the gas-phase reaction CH2CHNCH2 → CH2CH + CH2N was studied in rev-vdW-DF2//PBE0-D3(BJ) (remark: not checked against measurements), where its molar enthalpy of reaction at 298 K equals 369.0 kJ/mol.
dissociation of adsorbed SiHF$_3$ into adsorbed SiF$_3$ and an adsorbed H atom on Si-terminated PtSi(011) (axes b < a < c) was studied in harmonic transition-state theory on optB88-vdW//rev-vdW-DF2 (remark: the same calculation in rev-vdW-DF2 missed its lab check on barriers), where its log10(k$_f$/s⁻¹) at 200 °C equals 7.5, its log10(k$_f$/s⁻¹) at 300 °C equals 8.2, its log10(k$_f$/s⁻¹) at 400 °C equals 8.7, its 300 °C reverse rate constant per site at unit coverages, log10(k/s⁻¹) equals -0.8 and its common logarithm of the reaction probability per molecule striking the surface from the gas at 300 °C equals -4.6.
Within r²SCAN+rVV10, one Ti atom on free-standing monolayer 1H-MoS2 with two neighbouring S vacancies in the upper face (where it lands from above) is found to have a net atomic charge of Ti from Bader analysis of 1.19 e, a Hirshfeld magnetic moment of Ti of 0.00 μ_B, a net spin magnetization of 0 μ_B, a nearest-neighbor Ti–Mo distance of 2.55 Å and a nearest-neighbor Ti–S distance of 2.70 Å.
Ru(acac)3 adsorbed on Mo(110), with half a layer of O in threefold hollows (2×1) (coverage 0.55 per nm², intact) was studied in r²SCAN+rVV10 (remark: partly dissociated, with a bond stretched by over 18%), where its distortion energy of the surface on adsorption equals 0.30 eV, its energy cost of distorting the adsorbate from its free geometry to its adsorbed geometry equals 2.88 eV, its interaction energy between the distorted adsorbate and distorted surface equals -5.22 eV and its dispersion component of the adsorption energy from the nonlocal correlation functional equals -1.48 eV.
Within r²SCAN with HSE06 band edges, Zr replacing Y (ZrY) in rhombohedral yttrium oxyfluoride (remark: such peaks were too low in GaN; this method missed its lab check on levels) is found to have an emission peak energy for radiative hole capture in charge state 0 of 4.29 eV.
Cl on O's site in amorphous In-Ga-Zn oxide (In:Ga:Zn = 3:1:1) (at an O site originally bonded to Zn at 2.00 Å, Zn at 2.06 Å, In at 2.12 Å, In at 2.21 Å, Fermi level at the conduction band minimum, against ½Cl2 and ½O2) was studied in HSE06 (relaxed in HSE06) (remark: a learned potential made the glass; not checked against measurements; one site in one model), where its E$_{form}$, charge state +1 equals 1.52 eV.
C replacing N complexed with O at an interstitial site (C$_\text{N}$–O$_\text{i}$) in beta-silicon nitride (charge +2, spin 1/2, on the N site with 3 Si at a mean 1.73 Å, about C1 symmetry, nucleus: N with 3 Si at 1.70 to 1.77 Å, 2.87 Å from the atom with the most spin) was studied in HSE06 hybrid DFT, where its N$_p$↑ − N$_p$↓ in the atom's PAW sphere equals 0.022 electrons.
A single Si self-diffusion hop by the vacancy mechanism in orthorhombic titanium disilicide (TiSi$_2$) in Fddd, orthorhombic (2.67 Å jump with fractional vector 0, 0.32, 0, with a the shortest axis and c the longest) was studied in RPBE (remark: not checked against measurements), where its saddle-point energy relative to the initial state equals 0.28 eV.
P replacing C (PC) in monoclinic boron carbide (B$_4$C) in Cm, monoclinic (on the 2a site with 6 B neighbours at a mean 1.74 Å) was studied in r²SCAN with HSE06 band edges (remark: the host's gap may be too narrow; this method missed its lab check), where its (+/−) thermodynamic transition level above the valence band edge equals 3.07 eV and its (+/−) thermodynamic transition level below the conduction band edge equals 0.73 eV.
Within r²SCAN+rVV10, the reaction Si3H8(g) + H* → Si2H5* + SiH4(g) (exchange with a surface group; the molecule's Si atom gives one of its own H atoms to the leaving group, and takes the surface's) at a surface Ge atom next to Ge on Si(001)-(2×1):H (2.36 nm² cell) is found to have a formed Si-Ge bond length in the final state (FS) of 2.39 Å and a formed Si-H bond length in the final state (FS) of 1.49 Å.
Within HSE06 on r²SCAN+rVV10 geometries, layered hexagonal AlN (layers constrained to be planar) with 8.33% of the cations replaced by La atoms that fill adjacent basal planes one after another (stress-free, Al44La4N48 cell) (remark: not checked against measurements) is found to have a VBM relative to wurtzite, aligned at the anions of 0.73 eV and a CBM offset from the wurtzite phase with alignment at the anions of 0.37 eV.
Mn replacing La (MnLa) in A-type lanthanum oxide (net spin 3 μB at charge +1 and 4 μB at charge 0, in a metastable form at charge +1) was studied in DD-r²SCAN (remark: one charge is never the lowest (negative U); may be a broken-symmetry spin state; such values missed their lab check), where its E$_{em}$^vert (e⁻ capture, initial q = +1) equals 3.68 eV and its vertical excitation energy from the defect level to the CBM, initial charge state 0 equals 5.89 eV.
Within harmonic transition-state theory on RPBE//rev-vdW-DF2, bond cleavage in adsorbed SiH$_2$Cl yielding SiHCl* + H* on the Mo/Si termination of tetragonal MoSi$_2$(110) is found to have a log10(k$_f$/s⁻¹) at 200 °C of 10.1, a log10(k$_f$/s⁻¹) at 300 °C of 10.6, a log10(k$_f$/s⁻¹) at 400 °C of 11.0 and a 300 °C reverse rate constant per site at unit coverages, log10(k/s⁻¹) of 8.9.
An O atom (bonded to 1 In, 1 Ga and 1 Zn at 1.83 to 2.05 Å) in amorphous In-Ga-Zn oxide (In:Ga:Zn = 1:3:2) (defect-free, quenched sample 1) was studied in r2SCAN meta-GGA (remark: such values missed their lab check; a learned potential made the glass), where its ¹⁷O C_Q equals 5.37 MHz and its electric field gradient asymmetry parameter equals 0.67.
A B substitutional complexed with Fe at an interstitial site (B$_\text{Si}$–Fe$_\text{i}$) in silicon (Si) (charge 0, C3v symmetry, local vibrational mode: the highest of 2 found about its light atoms) was studied in HSE06 at r²SCAN's lattice (remark: further local modes may be missing), where its harmonic vibrational frequency (64-site supercell, single k-point) equals 668 cm-1.
Within harmonic transition-state theory on rev-vdW-DF2, the elementary step CHCH$_2$OH* + O* → CCH$_2$OH* + OH* on Ru(0001) (remark: this method missed its lab check on barriers) is found to have a log10 of the site-normalized forward rate constant in s⁻¹ at unit coverages, 200 °C of -1.3, a log10 of the site-normalized forward rate constant in s⁻¹ at unit coverages, 300 °C of 1.3, a log10 of the site-normalized forward rate constant in s⁻¹ at unit coverages, 400 °C of 3.1 and a 300 °C reverse rate constant per site at unit coverages, log10(k/s⁻¹) of 3.1.
Within LAK on r²SCAN geometries, an O atom (bonded to 1 In, 1 Ga and 2 Zn; 3.10 Å from the defect) at interstitial H (charge +1; as a hydroxyl; nearest metals Zn at 2.3 Å, In at 2.5 Å, Zn at 2.8 Å, In at 2.9 Å and Zn at 3.1 Å) in amorphous phase of InGaZnO$_4$ (270 K/ps quench) (remark: such values missed their lab check; a learned potential made the glass) is found to have a ¹⁷O C_Q of 3.12 MHz.
Within r²SCAN with HSE06 band edges, N at an interstitial site (N$_\text{i}$) in bixbyite yttrium oxide (remark: a lower state may be missing; such peaks were too low in GaN) is found to have an emission peak energy for radiative hole capture in charge state -1 of 1.66 eV.
P replacing Co (PCo) in B20 cobalt monosilicide in P2$_1$3, cubic was studied in GGA-PBEsol (remark: not checked against measurements), where its change in defect formation energy at -1.5% volumetric strain under hydrostatic deformation equals 169 meV, its change in defect formation energy at +1.5% volumetric strain under hydrostatic deformation equals -168 meV, its formation energy shift under -2% in-plane biaxial strain on (001), energetically preferred orientation equals 132 meV, its formation energy shift under +2% in-plane biaxial strain on (001), energetically preferred orientation equals -438 meV, its change in defect formation energy at -1% strain under uniaxial stress along [100], most favorable orientation equals -10 meV and its change in defect formation energy at +1% strain under uniaxial stress along [100], most favorable orientation equals -91 meV.
tetragonal (P42/nmc) HfO2 with Nd on 6.25% of the cation sites and compensating vacancies on 1.56% of the O sites (clamped to the polar phase's (111) plane at +2% biaxial strain, in its own lowest orientation, one quasi-random Hf30Nd2O63 cell) was studied in HSE06 on r²SCAN+rVV10 geometries (remark: not checked against measurements; the tetragonal cell is distorted, and is tetragonal only on average; 4f levels left out), where its calculated bandgap (counting any defect levels) equals 6.07 eV.
An O atom (bonded to 1 Sn at 2.06 Å, 1 Zn at 2.22 Å and 2 In at 2.25 to 2.40 Å; bonded to the added Sn; 4.5 Å into the amorphous In3GaZn2O8 from the interface) at Sn on In's site with added H (charge +2; 4.4 Å into the amorphous In3GaZn2O8 from the interface) in a stack of amorphous In$_3$GaZn$_2$O$_8$ capped with amorphous HfO$_2$ was studied in HSE06 hybrid DFT (remark: one small model of the interface), where its ground-state intrinsic atomic orbital (IAO) charge on the oxygen atom equals -0.93 e.
Within optB88-vdW//r²SCAN+rVV10, the reaction Ru(tmm)(CO)3 → Ru(tmm)(CO)2* + CO* (Ru(tmm)(CO)3 = tricarbonyl(trimethylenemethane)ruthenium) at a full inhibitor layer of butylamine (bound by BuNH2 → C4H10N* + ½ H2; 5.6 per nm²) on clean TiN(100) surface (1.78 nm² cell) (remark: not checked against measurements; from a constrained structure, not a true saddle) is found to have a transition-state energy relative to the separated reactants of 3.68 eV and a shift of the transition-state energy by the inhibitor, inhibited less uninhibited surface, each at its best site of 4.26 eV.
the elementary step CH$_2$CCHCH* + O* → CH$_2$CCHC* + OH* on Rh(111) was studied in rev-vdW-DF2, where its length of the breaking C-H bond in the transition state equals 1.45 Å, its H-O bond length in the transition state (forming bond) equals 1.25 Å, its imaginary frequency of the transition state (magnitude, rigid slab) equals 1683 cm-1, its Bader charge on the adsorbate in the transition state (net) equals -1.06 e and its change in forward activation energy on including zero-point energy equals -0.15 eV.
Within rev-vdW-DF2, a 60°-aligned MoS$_2$ (bottom)/WS$_2$ (top) heterobilayer with stacking order AbA-CbC (sites lettered from the bottom, anions in capitals, strained to a common lattice, in an applied vertical field D/ε0, positive upward, atoms held fixed, steps are vacuum above minus below, without the applied field's own drop) (remark: not checked against measurements) is found to have a potential step under an external out-of-plane electric field of -2 V/nm of -2046.9 mV, a potential step under an external out-of-plane electric field of -1 V/nm of -1006.3 mV, a potential step under an external out-of-plane electric field of -0.4 V/nm of -382.0 mV, a potential step under an external out-of-plane electric field of 0 V/nm of 34.3 mV, a potential step under an external out-of-plane electric field of 0.4 V/nm of 450.5 mV and a potential step under an external out-of-plane electric field of 1 V/nm of 1075.0 mV.